First-principles data

formula; space group; system; functional; result; experiment
F7 Lu2 Rb1; C2/m; -; HSE06; calculated band gap 8.78 eV; -
Ca2 Fe1 O6 Zr1; P2₁/c; -; r2SCAN+U; formation energy -2.90 eV per atom; -
ZnMoO4; P3121; -; r2SCAN+D4; calculated band gap 4.36 eV; ZnMoO4 (wolframite, P2/c): band gap 3.22 eV
Br3 H1 I2 W2; Ama2; -; r2SCAN+U+rVV10; volume 31.5 Å³ per atom; -
Mg2AlF7; Cm; -; HSE06; formation energy -3.62 eV per atom; -
Br4 Ca1 Cs2; Pbam; -; r2SCAN+rVV10; "density 3.73 g/cm³; energy above competing phases 38 meV/atom; cohesive energy 3.55 eV/atom"; -
Cr5 Li1 Se8; R3m; -; r²SCAN; magnetic moment 1.07 μB per atom; -
N1 O1 Re1; R3m; -; PBE; formation energy -0.51 eV per atom; -
Co1 F4; Cmce; -; r²SCAN; "largest atomic moment 3.24 μB; magnetisation 0.94 T"; -
Ag1 Cs1 K1 Sb1; P2₁/m; -; r2SCAN+rVV10; volume 36.8 Å³ per atom; -
Cr1 O6 U1; Cccm; no spin; r2SCAN+U; density 4.08 g/cm³; -
In5 Rb1 S8; C2/m; -; r2SCANh; "calculated least direct gap 2.62 eV; density 4.53 g/cm³; energy above competing phases 1 meV/atom"; -